r2SCAN run on HfZrO4 [Pc, monoclinic], native O interstitial, net spin 0 μB at charge +2 and 1 μB at charge +1, in a metastable form at charge +2 (remark: one charge is never the lowest (negative U); one vibration describes it poorly; one charge would lose its carrier to a band; from an extrapolated curve; such values missed their lab check) finished: Huang Rhys factor (charge +2, from the geometry of charge +1) = 20
r2SCAN run on alpha-quartz SiO2 [P3_221, trigonal], F incorporated on the O sublattice complexed with an O-site vacancy, net spin 0 μB at charge +3 and 1 μB at charge +2, in a metastable form at charge +2 (remark: one charge is never the lowest (negative U); the pair isn't bound at some charges; an unsure charge correction; one vibration describes it poorly; from an extrapolated curve; such values missed their lab check) finished: Huang Rhys factor (charge +2, from the geometry of charge +3) = 170